Formula	System	Theory	Remark	Stable charge with the Fermi level at the VBM of amorphous InGa3Zn2O8 [e]	Stable charge with the Fermi level at the CBM of amorphous InGa3Zn2O8 [e]
O interstitial near the amorphous Al2O3/amorphous InGa3Zn2O8 interface	0.9 Å into the amorphous InGa3Zn2O8 from interface 2, bonded to 1 Al + 1 In + 1 O at charge +2, bonded to 1 Ga + 1 In + 1 Zn at charge -2	r²SCAN	one site in one model; shallow levels aren't counted; includes a wider rearrangement of the stack; the defect moves or rebonds away from this site; its depth differs with its charge	0.00	-2
O vacancy whose neighbors include 2 N in place of 2 O, near the interface of a-HfO2 on a-InGa3Zn2O8	0.2 Å into the a-HfO2 from interface 1	TASK	one site in one model; shallow levels aren't counted; includes a wider rearrangement of the stack; the defect moves or rebonds away from this site; a nearby site is lower; a lower state of another sort isn't counted	4	0.00